r2SCAN meta-GGA predicts that Ca2LuBiO6 (space group P21/c) has a magnitude of the Lu quadrupole coupling constant of 556 MHz, a highest zero-field quadrupole resonance frequency of the Lu nuclei of 115 MHz, a main component Vzz of the EFG tensor at Bi of 6.07 ×10²¹ V/m², an electric field gradient asymmetry η at the bismuth nucleus of 0.60, a magnitude of the Bi quadrupole coupling constant of 61.9 MHz and a highest zero-field quadrupole resonance frequency of the Bi nuclei of 10.0 MHz.

r2SCAN meta-GGA predicts that Y2HfNbN4 (space group P2/m) has a magnitude of the Nb quadrupole coupling constant of 13.6 MHz and a highest zero-field quadrupole resonance frequency of the Nb nuclei of 2.11 MHz.

r²SCAN+U predicts that MnZr2TaO8 (space group C2/m) has a magnitude of the Zr quadrupole coupling constant of 21.7 MHz, a highest zero-field quadrupole resonance frequency of the Zr nuclei of 5.79 MHz, a main component Vzz of the EFG tensor at Ta of 27.5 ×10²¹ V/m², an electric field gradient asymmetry η at the tantalum nucleus of 0.98, a magnitude of the Ta quadrupole coupling constant of 2109 MHz and a highest zero-field quadrupole resonance frequency of the Ta nuclei of 406 MHz.

r2SCAN meta-GGA gives MoCr5Ge2 (space group No. 115) a magnitude of the Ge quadrupole coupling constant of 9.88 MHz and a highest zero-field quadrupole resonance frequency of the Ge nuclei of 1.61 MHz.

r2SCAN meta-GGA gives Rb2Ti(IO3)6 (space group R-3) a magnitude of the Ti quadrupole coupling constant of 1.11 MHz, a highest zero-field quadrupole resonance frequency of the Ti nuclei of 0.237 MHz, a main component Vzz of the EFG tensor at I of -56.5 ×10²¹ V/m², an electric field gradient asymmetry η at the iodine nucleus of 0.37, a magnitude of the I quadrupole coupling constant of 940 MHz and a highest zero-field quadrupole resonance frequency of the I nuclei of 275 MHz.

r²SCAN+rVV10 predicts that TlSe-type In0.5Ga0.5Se has a magnitude of the Ga quadrupole coupling constant of 1.07 MHz, a highest zero-field quadrupole resonance frequency of the Ga nuclei of 0.536 MHz, a main component Vzz of the EFG tensor at Se of -12.0 ×10²¹ V/m² and an electric field gradient asymmetry η at the selenium nucleus of 0.04.

r2SCAN meta-GGA predicts that GaNbO4 (space group No. 30) has a magnitude of the Nb quadrupole coupling constant of 99.1 MHz and a highest zero-field quadrupole resonance frequency of the Nb nuclei of 16.4 MHz.

r2SCAN meta-GGA gives CuGaSnS4 (space group No. 82) a magnitude of the S quadrupole coupling constant of 21.2 MHz and a highest zero-field quadrupole resonance frequency of the S nuclei of 11.7 MHz.

r2SCAN meta-GGA gives SrZn2AsN (space group Cmcm) a magnitude of the Zn quadrupole coupling constant of 23.8 MHz, a highest zero-field quadrupole resonance frequency of the Zn nuclei of 7.12 MHz, a main component Vzz of the EFG tensor at As of -9.07 ×10²¹ V/m², an electric field gradient asymmetry η at the arsenic nucleus of 0.67, a magnitude of the As quadrupole coupling constant of 68.2 MHz and a highest zero-field quadrupole resonance frequency of the As nuclei of 36.5 MHz.

r²SCAN+U+rVV10 predicts that NaTlNiCl6 (space group No. 163) has a magnitude of the Cl quadrupole coupling constant of 24.9 MHz and a highest zero-field quadrupole resonance frequency of the Cl nuclei of 13.3 MHz.

r2SCAN meta-GGA predicts that Cu2TiS3 (space group No. 36) has a magnitude of the Ti quadrupole coupling constant of 11.2 MHz and a highest zero-field quadrupole resonance frequency of the Ti nuclei of 2.17 MHz.

r²SCAN+U predicts that Ba2PuZrO6 (space group No. 225) has a magnitude of the Zr quadrupole coupling constant of 5.14 MHz, a highest zero-field quadrupole resonance frequency of the Zr nuclei of 1.54 MHz, a main component Vzz of the EFG tensor at O of -1.15 ×10²¹ V/m², an electric field gradient asymmetry η at the oxygen nucleus of 0.43, a magnitude of the O quadrupole coupling constant of 0.711 MHz and a highest zero-field quadrupole resonance frequency of the O nuclei of 0.206 MHz.